r²SCAN predicts that AlN:Te (P6_3mc, N_Te = 6.7×10²⁰ cm⁻³, substitutional on 1.39% of the N sublattice) (periodic array of neutral dopants, at the undoped r2SCAN lattice, a competing form, site symmetry 3m) (remark: not checked against measurements) has an energy relative to the preferred form with site symmetry m of 0.44 eV, an avg. NN bond length at the Te atom of 2.436 Å, a distance from Te to its closest neighboring atom of 2.426 Å, a largest distance from Te to a nearest neighbor of 2.467 Å, a Te displacement from the substitutional site of 0.07 Å and a total magnetic moment per dopant of 0.92 Bohr magnetons.

r²SCAN predicts that MgZnO2 (Pmc21) with W on 12.5% of the Zn sites (2.6×10²¹ cm⁻³) (ordered alloy, periodic array of neutral dopants, at the undoped r2SCAN lattice, lowest competing form, site symmetry 1) (remark: not checked against measurements) has an energy relative to the preferred form with site symmetry m of 0.16 eV, an avg. NN bond length at the W atom of 2.012 Å, a distance from W to its closest neighboring atom of 1.900 Å, a largest distance from W to a nearest neighbor of 2.229 Å, a W displacement from the substitutional site of 0.33 Å and a total magnetic moment per dopant of 2 Bohr magnetons.